First-principles data

r2SCAN+rVV10 run on a 5-atom Mn cluster on β-Si3N4(10-10) with 4.5 NH2 and 4.5 NH per nm², lowest heaped or upright form finished: minimum Mn–Mn distance within the cluster = 2.58 Å, nearest-neighbor distance to a surface N atom = 2.17 Å, sum of the Bader charges of the cluster atoms = 0.07 e, net spin magnetisation of the cluster by Hirshfeld partitioning = 13.0 μB, metal–support adhesion energy of the whole cluster, with the free cluster held in its adsorbed shape (positive if bound) = 2.62 eV